Calculated properties

silylated SiO₂ (α-cristobalite, (101) face) with 2.4 –OSi(CH₃)₃ and 2.4 residual OH per nm², surface Si atom (bonded to H, O and 2 C, and to B of the adsorbate; 1.5 Å below the adsorbate-free surface's top heavy atom) beside reacted BH3 (turned into CH6B (with CH3 from the slab, on Si)), coverage 0.61 per nm² by HSE06 ΔSCF on r2SCAN+rVV10 geometries (remark: its lab check passed, but had no case like this; one of several forms of this termination; other products may be lower) -> core-level Si 2p3/2 binding energy (from the vacuum level of the adsorbate-free surface, calibrated to one measured line) 106.91 eV, core-level Si 2p3/2 binding-energy shift (relative to the substrate's own line) -0.96 eV
arsenic vacancy near the Al₂O₃/In₀.₅Ga₀.₅As(110) interface, 3.1 Å into the In0.5Ga0.5As from interface 1, the upper (110) face of In0.5Ga0.5As against Al2O3, at a site bonded to 2 Ga + 2 In by HSE (remark: one site in one model; one charge is only metastable; includes a wider rearrangement of the stack; not converged with the cell's size; this method missed its lab check) -> transition level above valence band of amorphous Al2O3 (-1/-3) 5.13 eV, transition level below conduction band of amorphous Al2O3 (-1/-3) 0.30 eV, transition level above valence band of In0.5Ga0.5As (-2/-3) 1.00 eV, transition level below conduction band of In0.5Ga0.5As (-2/-3) -0.49 eV, transition level above valence band of amorphous Al2O3 (-2/-3) 5.08 eV, transition level below conduction band of amorphous Al2O3 (-2/-3) 0.36 eV
amorphous In-Zn mixed oxide with a molar In-to-Zn ratio of 1:3, O atom (bonded to 3 In and 1 Zn; 3.12 Å from the defect) at an O vacancy (charge +2; the missing O was bonded to 1 In and 3 Zn; nearest metals Zn at 2.1 Å, Zn at 2.1 Å, In at 2.5 Å, Zn at 2.8 Å and In at 3.3 Å) by r²SCAN (remark: not checked against measurements; a learned potential made the glass; without the cell's charged background, about 0.2 eV higher per unit of positive charge; with the core hole its sign may differ) -> initial-state O 1s binding-energy shift (relative to its element's mean in the defect-free film) 0.42 eV, initial-state O 1s binding-energy shift (relative to the same atom without the defect) 0.13 eV
m-WO₃(001), clean surface, etch step Br2(g) → Br (on 1 O) + Br (on 1 W) (Br2 breaking its Br-Br bond), 1.08 nm² cell by r2SCAN+rVV10 -> Br-Br distance at the transition state (a bond that the reaction breaks) 3.07 Å, lower bound on the transition state's imaginary frequency 97 cm-1
2×1 reconstruction of the clean Ge(001) surface, reaction AsCl3(g) → AsCl2* + Cl* (dissociative adsorption; the two halves go to the two atoms of one dimer) at whichever two nearby dimer atoms give the lowest path (bare Ge and bare Ge), 2.56 nm² cell by r2SCAN+rVV10 (remark: this method missed its lab check on barriers) -> activation barrier (from the adsorbed state) 0.02 eV, transition-state energy (relative to the separated reactants) -0.65 eV, reverse barrier 1.86 eV, overall barrier (largest rise from any state to a later one) 0.02 eV
amorphous In-Zn mixed oxide with a molar In-to-Zn ratio of 1:2, In atom (bonded to 5 O at 2.03 to 2.28 Å), defect-free, quenched sample 4 by r²SCAN (remark: such values missed their lab check, which had only other elements; a learned potential made the glass) -> quadrupole coupling C_Q of ¹¹⁵In 124 MHz, field-gradient asymmetry η 0.68
initially bare Ag(111), after adsorbing 10.4 F per nm², removal of one surface atom as Ag(g), 0.86 nm² cell by RPBE//r2SCAN+rVV10 (remark: not checked against measurements; a rebuilt layer, which a real surface needn't reach; an upper bound) -> removal energy (at the easiest site found, with any ligands taken from the surface) 1.97 eV
amorphous Ga-Zn mixed oxide with a molar Ga-to-Zn ratio of 1:5, defect-free by r²SCAN (remark: such values missed their lab check; a learned potential made the glass) -> mean size of the quadrupole coupling C_Q of ⁶⁷Zn (highest of 7 quenched samples) 23.2 MHz, scatter (1σ) of the mean size of the quadrupole coupling C_Q of ⁶⁷Zn (over 7 quenched samples) 0.7 MHz, mean size of the quadrupole coupling C_Q of ⁷¹Ga (mean over 7 quenched samples) 15.3 MHz, mean size of the quadrupole coupling C_Q of ⁷¹Ga (lowest of 7 quenched samples) 13.6 MHz, mean size of the quadrupole coupling C_Q of ⁷¹Ga (highest of 7 quenched samples) 17.9 MHz, scatter (1σ) of the mean size of the quadrupole coupling C_Q of ⁷¹Ga (over 7 quenched samples) 1.7 MHz
A-lanthanum(III) oxide, oxygen vacancy defect neighboring hafnium substituting for lanthanum, charge -2, spin 3/2, on the O site with 4 La at a mean 2.39 Å, about C3v symmetry, nucleus: O with 1 Hf at 2.02 Å and 3 La at 2.43 to 2.67 Å, 2.67 Å from the atom with the most spin, mean of 3 alike by r2SCAN on HSE06 geometries (remark: the ground state is unsure; in a test radical the isotropic part was over 25% off the all-electron value) -> isotropic ¹⁷O hyperfine coupling a -3.54 MHz, axial ¹⁷O hyperfine coupling b (A∥ = a + 2b) -1.16 MHz
wurtzite zinc(II) oxide in No. 186, zinc–oxygen divacancy, net spin 1 μB at charge +1 and 0 μB at charge 0 by DD-r2SCAN (remark: such values missed their lab check) -> vertical emission energy if radiative (electron capture at charge +1) 1.41 eV, vertical photoionization energy (electron release from charge 0) 3.14 eV, vertical emission energy if radiative (hole capture at charge 0) 0.21 eV, vertical photoionization energy (hole release from charge +1) 1.94 eV
In_3 on clean W-terminated WC(0001), lowest form found, unreacted with the surface by GGA-PBEsol (remark: the same calculation in r2SCAN+rVV10 missed its lab check) -> binding energy per atom against isolated adatoms (positive if bound) 0.37 eV, energy to detach one atom as an isolated adatom 0.63 eV, binding energy per atom against free atoms (positive if bound) 3.32 eV
amorphous In-Zn mixed oxide with a molar In-to-Zn ratio of 2:1, In atom (neighbours O at 2.02, 2.04, 2.29, 2.30 and 2.31 Å; nearest metal Zn at 3.11 Å; 5.12 Å from the defect) at an O vacancy with one H 2.7 Å away (charge 0; as H on metal; the missing O was bonded to 3 In; the metals nearest to the vacant site are In at 1.7 Å, Zn at 2.4 Å, In at 2.5 Å, Zn at 2.5 Å and Zn at 3.2 Å) by r²SCAN (remark: not checked against measurements; a learned potential made the glass; the structure isn't a minimum in HSE06; it may ionize in a larger cell; this method's Ga and In couplings were 30 to 70% too small in two measured radicals; the isotropic part lacks core polarization; this form is never the stable one in HSE06) -> isotropic ¹¹⁵In hyperfine coupling 24.3 MHz, principal ¹¹⁵In hyperfine value (smallest in size) 23.9 MHz, principal ¹¹⁵In hyperfine value (middle in size) 24.0 MHz, principal ¹¹⁵In hyperfine value (largest in size) 25.0 MHz
decomposition of surface-bound Co(CO) to Co* and CO* on Si-terminated CoSi₂ (111) by RPBE//rev-vdW-DF2 (remark: the barrier may be too low, as DFT didn't follow the whole path) -> activation barrier from the adsorbed reactant 1.61 eV
amorphous Ga-Zn mixed oxide with a molar Ga-to-Zn ratio of 2:1, Ga atom (bonded to 4 O; 3.78 Å from the defect) at an O vacancy (charge +2; the missing O was bonded to 3 Ga; nearest metals Ga at 2.0 Å, Ga at 2.5 Å, Ga at 3.1 Å, Ga at 3.5 Å and Ga at 3.5 Å) by r²SCAN (remark: not checked against measurements; a learned potential made the glass; without the cell's charged background, about 0.2 eV higher per unit of positive charge; with the core hole its sign may differ) -> initial-state Ga 1s binding-energy shift (relative to its element's mean in the defect-free film) -0.09 eV, initial-state Ga 1s binding-energy shift (relative to the same atom without the defect) 0.03 eV
reaction Cu(P(CH3)3)(acac)* → Cu(acac)* + P(CH3)3* on Al-terminated θ-CuAl2(001) precovered with 5.5 C2H5 per nm², 1.83 nm² cell, acac: acetylacetonate by harmonic transition-state theory on RPBE//rev-vdW-DF2 (remark: the surface itself rearranges; an adsorbed state may be short-lived; it may split as it lands; the layer rearranges into a higher form than its reference, and a lower one may exist; a lower path, on which other bonds change too, may exist; may be too fast, as any rise to the separated fragments isn't counted; the reactant is unbound in this method, so this means little) -> log10 of the forward rate constant in s⁻¹ (200 °C) -24.2, log10 of the forward rate constant in s⁻¹ (300 °C) -18.4, log10 of the forward rate constant in s⁻¹ (400 °C) -14.4
planar-constrained hexagonal h-AlN with 8.33% of the cations replaced by Y, clamped to the wurtzite phase's (0001) plane at +3% biaxial strain, one quasi-random Al44Y4N48 cell by r²SCAN (remark: not checked against measurements) -> lattice constant a 3.265 Å, lattice constant c 4.369 Å
interstitial H near the interface of amorphous ZrO2 on amorphous Al2O3, 1.6 Å into the amorphous ZrO2 from interface 2, bonded to 1 O at charge +1, bonded to 2 Zr at charge -1 by HSE (remark: one site in one model; its depth differs with its charge; this method missed its lab check; includes rebonding) -> mass-weighted displacement ΔQ between the charge states (+1/-1) 6.9 amu^½ Å
cubic Y2O3 in Ia-3, N on O's site next to N on O's site, charge -1, spin 1/2, about C2 symmetry, nucleus: O with 4 Y at 2.25 to 2.37 Å, 2.97 Å from the atom with the most spin, mean of 2 alike by r2SCAN on HSE06 geometries (remark: this charge is never the stable one; in a test radical the isotropic part was over 25% off the all-electron value) -> isotropic ¹⁷O hyperfine coupling a -1.66 MHz, axial ¹⁷O hyperfine coupling b (A∥ = a + 2b) -1.49 MHz
beta-Ga2O3 in C2/m, Be on Ga's site next to Ti on Ga's site, charge +1, spin 1/2, on the Ga site with 4 O at a mean 1.84 Å and the Ga site with 6 O at a mean 2.00 Å, about Cs symmetry, nucleus: Be with 4 O at 1.59 to 1.92 Å, part of the defect, 1.92 Å from the atom with the most spin by HSE -> principal ⁹Be hyperfine value (smallest in size) 0.26 MHz, principal ⁹Be hyperfine value (middle in size) 3.55 MHz, principal ⁹Be hyperfine value (largest in size) 3.58 MHz
hexagonal 4H-SiC(112̄0), initially bare, with S adsorbed at 14.9 per nm², reaction H2S(g) → S(surface) + H2(g), 1.07 nm² cell by rev-vdW-DF2//r2SCAN+rVV10 (remark: r2SCAN+rVV10 missed its lab check on metals; a rebuilt layer, which a real surface needn't reach) -> mean reaction energy (from zero up to this coverage) -0.62 eV
ZnF2(110) with one added ZnF2 unit, ligand transfer F* + TiCl4 → Cl* + TiFCl3, which hands Cl to the added Zn atom (originally bonded to 5 F), 1.65 nm² cell by r2SCAN+rVV10 (remark: not checked against measurements; the product has a lower form) -> reaction energy (from the separated reactants to the separated products) -0.18 eV, desorption energy of the gaseous product 1.08 eV
TiO₂(101) (anatase, clean surface), Cl atom (in ClF2; bonded to 2 F, and to O of the surface) of reacted ClF3 (split into ClF2 (on O) and F (on Ti)), coverage 0.86 per nm² by r2SCAN on r2SCAN+rVV10 geometries (remark: other products may be lower; less sure, as electrons probably drifted into a level that the hole pulls down) -> Bader charge of Cl (with the core hole, counting its charge) 1.19 e, adsorbate's gain of Bader electrons with the core hole (which overstates the charge transfer) 0.59
monoclinic ZrO2 in P21/c, Ca on Zr's site next to a vacancy of O, charge +1, spin 1/2, on the O site with 3 Zr at a mean 2.09 Å, about C1 symmetry, nucleus: Zr with 7 O at 2.03 to 2.27 Å, 2.15 Å from the atom with the most spin by HSE (remark: this charge is never the stable one; the isotropic part is numerically unsure by about 3 MHz; the isotropic part lacks core polarization) -> isotropic ⁹¹Zr hyperfine coupling a 10.3 MHz
wurtzite gallium(III) nitride in No. 186, zinc substituting for gallium neighboring lithium substituting for gallium, charge -1, spin 1, about Cs symmetry, nucleus: N with 2 Ga at 1.92 Å, 1 Zn at 2.00 Å and 1 Li at 2.19 Å, 3.56 Å from the atom with the most spin by HSE -> principal ¹⁴N hyperfine value (smallest in size) -4.36 MHz, principal ¹⁴N hyperfine value (middle in size) -5.41 MHz, principal ¹⁴N hyperfine value (largest in size) 47.9 MHz, core-polarization part of the isotropic ¹⁴N hyperfine coupling -18.2 MHz
Rh in Fm-3m, randomly placed Ru atoms on Rh sites, 5.8 per 100 lattice sites, atoms at rest, averaged over directions by r2SCAN + Kubo-Greenwood on PBEsol geometries -> residual resistivity 3.0 μΩ cm, residual resistivity per defect concentration 0.52 μΩ cm per % of sites
Ge (Fd-3m) doped with 0.781 at.% substitutional Mg (3.4×10²⁰ cm⁻³), periodic array of neutral dopants, at the undoped r2SCAN lattice, no spin-orbit coupling, conduction band edge taken at L by r²SCAN (remark: not checked against measurements) -> energy of the conduction valley at Γ relative to the band edge (undoped host) -0.062 eV, change on doping in the energy of the conduction valley at Γ relative to the band edge 0.003 eV, energy of the conduction valley at 0.81 of the way from Γ to X relative to the band edge (undoped host) 0.346 eV, change on doping in the energy of the conduction valley at 0.81 of the way from Γ to X relative to the band edge -0.005 eV
Cd-doped wurtzite ZnS with Cd on 8.33% of cation sites, stress-free, one quasi-random Zn44Cd4S48 cell by HSE (remark: not checked against measurements) -> longitudinal sound speed along c at open circuit 5.77 km/s
amorphous indium gallium zinc oxide with an atomic ratio of In:Ga:Zn = 1:2:1, nearest metal to an H on metal at interstitial H (charge -1) by HSE06 ΔSCF on r2SCAN geometries (remark: not checked against measurements; a learned potential made the glass; most sites include a lasting rearrangement of the glass; most sites probably have a lower form) -> scatter (1σ) of the core-level Ga 2p binding-energy shift (over 15 sites where that is Ga) 0.33 eV, scatter (1σ) of the core-level Zn 2p binding-energy shift (over 12 sites where that is Zn) 0.27 eV
diamond (Fd-3m) with As on 0.781% of the C sites (1.4×10²¹ cm⁻³), periodic array of neutral dopants, at the undoped r2SCAN lattice, no spin-orbit coupling by LAK on r2SCAN geometries (remark: not checked against measurements) -> Fermi level above the conduction band edge (undoped host with as many electrons in jellium) 0.264 eV
reaction 2 NiCp(NO)(g) + 15/2 Al(CH3)2Cl(g) → Ni2Al3(s) + 2 AlCp(g) + 5/2 AlCl3(g) + 2 CO(g) + 3 H2(g) + N2(g) + 13 CH3(g) by optB88-vdW//rev-vdW-DF2 (remark: this method missed its lab check, putting depositions too far uphill) -> electronic reaction energy 22.19 eV, reaction free energy with each gas at 1 bar (200 °C) 12.08 eV, reaction free energy with each gas at 1 bar (300 °C) 10.36 eV, reaction free energy with each gas at 1 bar (400 °C) 8.65 eV
polar orthorhombic (Pca21) Hf0.5Zr0.5O2 with Er on 6.25% of the cation sites and compensating vacancies on 1.56% of the O sites, (111) film at 0% biaxial strain, one quasi-random Hf15Zr15Er2O63 cell, uniform polarization reversal with oxygen crossing the cation planes, through Pbcm by r2SCAN+rVV10 (remark: this method missed its lab check; real films switch at far lower fields) -> intrinsic coercive field from the path's steepest slope (forward) 18.0 MV/cm, intrinsic coercive field from the path's steepest slope (backward) 16.4 MV/cm
cubic indium sesquioxide, silver substituting for indium, on the In site with 6 O neighbours at a mean 2.18 Å, net spin 0 μB at charge +2 and 1 μB at charge +1 by DD-r2SCAN (remark: a lower electronic state was found; the host also self-traps holes; such values missed their lab check) -> vertical photoionization energy (hole release from charge +2) 1.84 eV